{"compound": "bond scission of adsorbed CH3CH(CH3)C(CH3)CH3 that gives CH3C(CH3)C(CH3)CH3* and H* on ruthenium (10-11)", "method": "rev-vdW-DF2", "remark": "not checked against measurements", "reaction energy (each species adsorbed separately) [eV]": -0.64}